First-principles data

* an SnS-type monolayer of SiGeS2 (Si and S above, Ge and S below), in a form with the polar displacement along the diagonal, on its own relaxed lattice: r2SCAN+rVV10 (remark: not checked against measurements; the gap closes away from the polar form, so it's sensitive to the k-mesh) energy relative to the polar phase 287.01 meV per 4-atom cell
* an SnS-type monolayer of SnGeSSe (Ge and S above, Sn and Se below), in a form with the polar displacement along the diagonal, on its own relaxed lattice: DFT (r2SCAN) (remark: not checked against measurements) energy relative to the polar phase 112.88 meV per 4-atom cell
* an SnS-type monolayer of SnGeSeTe (Ge and Te above, Sn and Se below), in a form with the polar displacement turned along the zigzag axis, on the polar form's lattice: DFT (LDA) (remark: not checked against measurements) energy relative to the polar phase 1.38 meV per 4-atom cell